With PET-OMat-S+D3(BJ) (machine-learned potential), we obtain for rhombohedral Bi₂Te₃ ([1-100] axis strained uniaxially by -3.6%) a lowest zone-centre optic mode frequency (negative when imaginary) of 37.06 cm^-1.
With GGA-PBEsol, we obtain for ZnY₂F₈ (C2/m) a lowest zone-centre optic mode frequency (negative when imaginary) of 101.3 cm^-1.
Calculations on Na₃HF₂ (P-3m1) with HSE06 hybrid DFT yield a lowest zone-centre optic mode frequency (negative when imaginary) of 114.9 cm^-1.
With GGA-PBEsol, we obtain for RbTlIn₂Cl₄ (P2/m) (+3.6% (010) biaxial strain) a lowest zone-centre optic mode frequency (negative when imaginary) of -55.08 cm^-1, a one-third of the trace of the high-frequency dielectric tensor of 4.162 and a directionally averaged long-wavelength refractive index of 2.040.
Calculations on Al₃AsSb₂ (I-4m2) ([001] axis strained uniaxially by +1.5%) with r2SCAN meta-GGA yield a lowest zone-centre optic mode frequency (negative when imaginary) of 67.39 cm^-1, a direction-averaged lattice contribution to the thermal conductivity at 300 K of 42.20 W m⁻¹ K⁻¹, a phonon thermal conductivity perpendicular to the c-axis at 300 K of 46.37 W m⁻¹ K⁻¹ and a lattice thermal conductivity (κ_xx + κ_yy + κ_zz)/3 at 300 K with one isotope per element of 43.63 W m⁻¹ K⁻¹.
With DFT-LDA, we obtain for Pb₂ZnSe₂Te (P-3m1) (in the unit cell of Pb₂CdSe₂Te) a lowest zone-centre optic mode frequency (negative when imaginary) of -58.07 cm^-1.
Calculations on Mg₂ZrO₄ (Imma) with r2SCAN meta-GGA yield a lowest zone-centre optic mode frequency (negative when imaginary) of 96.17 cm^-1, a one-third of the trace of the high-frequency dielectric tensor of 3.444 and a directionally averaged long-wavelength refractive index of 1.856.
With PET-OMAD-S (machine-learned potential), we obtain for SnAgGe (F-43m) (in the unit cell of SnPtGe) a lowest zone-centre optic mode frequency (negative when imaginary) of 127.0 cm^-1.
With GGA-PBEsol, we obtain for Cs₂PdSe₂ (Immm) a lowest zone-centre optic mode frequency (negative when imaginary) of 43.29 cm^-1.
With GGA-PBEsol, we obtain for LiVO₂ (P6₃/mmc) (in the unit cell of LiNbO₂) a lowest zone-centre optic mode frequency (negative when imaginary) of 64.43 cm^-1.
With rVV10, we obtain for SrGa₂H₆ (R3m) a lowest zone-centre optic mode frequency (negative when imaginary) of -457.5 cm^-1.
With PET-OMAD-S (machine-learned potential), we obtain for MgSnP₂O₈ (C2/m) a lowest zone-centre optic mode frequency (negative when imaginary) of 146.3 cm^-1, a direction-averaged lattice contribution to the thermal conductivity at 300 K of 6.821 W m⁻¹ K⁻¹ and a lattice thermal conductivity (κ_xx + κ_yy + κ_zz)/3 at 300 K with one isotope per element of 6.908 W m⁻¹ K⁻¹.